| formula | space group | case | theory | result |
|---|---|---|---|---|
| Al₄NAs₃ | Amm2 | (010) biaxial strain, ε = +2% | r²SCAN+rVV10 | theoretical E_g 0.00 eV |
| TiNiGe | Pnma | - | TM | cell volume per atom 13.6 Å3/atom |